Computed values

TM predicts that B2 RuAl has a near-Fermi-level density of states (DOS, window half-width ≈ 0.2 eV) of 0.789 states/eV per atom and a ⟨vF⟩ of 5.594 10⁵ m/s.

rVV10 predicts that Ag5Sn (space group R32) (+2.4% biaxial strain in the (10-10) plane) has a near-Fermi-level density of states (DOS, window half-width ≈ 0.2 eV) of 0.268 states/eV per atom.

DFT-r2SCAN predicts that the La-Ru-Zn-Sn compound La2Ru4ZnSn3 (space group P-4m2) has a near-Fermi-level density of states (DOS, window half-width ≈ 0.2 eV) of 0.439 states/eV per atom.

BEEF-vdW gives the Ni-Au-Cd compound Ni2AuCd (space group P4/mmm) (+1% uniaxial strain along [100], other dimensions held) a near-Fermi-level density of states (DOS, window half-width ≈ 0.2 eV) of 0.955 states/eV per atom, a ⟨vF⟩ of 2.820 10⁵ m/s, an E_strained − E_unstrained of 0.628 meV atom⁻¹ and a longitudinal stress in uniaxial tension (+) or compression (−) of 1.736 GPa.

DFT-r2SCAN predicts that Ti3NbC2N2 (space group P4mm) has a near-Fermi-level density of states (DOS, window half-width ≈ 0.2 eV) of 0.373 states/eV per atom.

DFT-PBEsol predicts that the zirconium nickel phosphide ZrNiP (space group P63/mmc) has a near-Fermi-level density of states (DOS, window half-width ≈ 0.2 eV) of 0.574 states/eV per atom, an unscreened plasma energy averaged over polarisation directions of 4.112 eV, an intraband plasma frequency ωp (E ∥ ab) of 3.794 eV, a Drude plasma energy ħω_p along the c axis of 4.685 eV, a directionally averaged resistivity–mean free path product of 11.68 10⁻¹⁶ Ω m² and a (ρλ)_ab of 13.24 10⁻¹⁶ Ω m².

BEEF-vdW gives the gallium gold antimonide GaAu2Sb (space group R-3m) a near-Fermi-level density of states (DOS, window half-width ≈ 0.2 eV) of 0.455 states/eV per atom and a ⟨vF⟩ of 10.34 10⁵ m/s.

OFR2 predicts that the Sc-Hf-Cu compound Sc2HfCu (space group P4/mmm) has a near-Fermi-level density of states (DOS, window half-width ≈ 0.2 eV) of 1.046 states/eV per atom and a ⟨vF⟩ of 2.693 10⁵ m/s.